DFT results

compound; symmetry; case; method; remark; result
polar orthorhombic ZrO2; -; Rh-on-Zr substitution; DFT-HSE06; -; "nearest-neighbour Rh–O distance, charge state -1 2.00 Å; displacement of Rh from the lattice site in charge state -1 0.37 Å; nearest-neighbour Rh–O distance, charge state -2 2.07 Å; displacement of Rh from the lattice site in charge state -2 0.34 Å; nearest-neighbour Rh–O distance, charge state -3 2.00 Å; displacement of Rh from the lattice site in charge state -3 0.98 Å"
cubic Y2O3; No. 206; Rh-on-Y substitution, on the 8a site with 6 O neighbours at a mean 2.28 Å; DFT-HSE06; this charge state isn't settled; "nearest-neighbour Rh–O distance, charge state +4 1.94 Å; displacement of Rh from the lattice site in charge state +4 0.00 Å; nearest-neighbour Rh–O distance, charge state +3 1.93 Å; displacement of Rh from the lattice site in charge state +3 0.00 Å; nearest-neighbour Rh–O distance, charge state +2 1.99 Å; displacement of Rh from the lattice site in charge state +2 0.00 Å"